1. diamond cubic silicon, B_Si–In_Si pair, charge -1, spin 1/2, about C3v symmetry, nucleus: In with 1 B at 2.46 Å and 3 Si at 2.56 Å, part of the defect, 2.46 Å from the atom with the most spin: HSE06 Voronoi spin population of the atom 0.117 electrons, s contribution to the site's PAW-sphere spin magnetisation 0.006 electrons, local p-channel spin population (PAW-sphere projection) 0.160 electrons, atomic d spin population ρd (PAW sphere) 0.013 electrons